Computed values

DFT (PBEsol) run on iodargyrite (AgI) finished: frequency of the lowest Γ-point optical mode (negative values denote imaginary frequencies) = 20.72 1/cm
PET-OMat-S (machine-learned potential) run on ScAlN2 [R-3m] finished: frequency of the lowest Γ-point optical mode (negative values denote imaginary frequencies) = 205.7 1/cm
DFT (PBEsol) run on cuprite Cu2O finished: frequency of the lowest Γ-point optical mode (negative values denote imaginary frequencies) = 62.90 1/cm
MACE-MPA-0 (machine-learned potential) run on cubic Cs2AgBiCl6 [Fm-3m], using the Cs2AgInCl6 cell parameters finished: frequency of the lowest Γ-point optical mode (negative values denote imaginary frequencies) = -36.28 1/cm
r2SCAN meta-GGA run on PdCoSi4 [P4/mmm] finished: frequency of the lowest Γ-point optical mode (negative values denote imaginary frequencies) = 149.2 1/cm
PET-OMat-S (machine-learned potential) run on Ti2AlC MAX phase [P63/mmc], at 3 GPa finished: frequency of the lowest Γ-point optical mode (negative values denote imaginary frequencies) = 95.15 1/cm
SevenNet-l3i5 (machine-learned potential) run on tetragonal BaAl2TiO6 [P4/mmm] finished: frequency of the lowest Γ-point optical mode (negative values denote imaginary frequencies) = -377.0 1/cm
GFN1-xTB (tight binding) run on rock-salt InN, +1.5% equibiaxial strain in (001), other strain components zero finished: frequency of the lowest Γ-point optical mode (negative values denote imaginary frequencies) = 227.2 1/cm
MACE-MPA-0+D3(BJ) (machine-learned potential) run on monoclinic Cu4In3ScO8 [C2/m] finished: frequency of the lowest Γ-point optical mode (negative values denote imaginary frequencies) = 57.09 1/cm
DFT (PBEsol) run on hexagonal MoSn2 [P6_222] finished: frequency of the lowest Γ-point optical mode (negative values denote imaginary frequencies) = 84.95 1/cm
MACE-MPA-0 (machine-learned potential) run on GaInAl2N4 [P2/m] finished: frequency of the lowest Γ-point optical mode (negative values denote imaginary frequencies) = 96.70 1/cm
PBE+D3(BJ) run on trigonal WSTe [P-3m1] finished: frequency of the lowest Γ-point optical mode (negative values denote imaginary frequencies) = 27.88 1/cm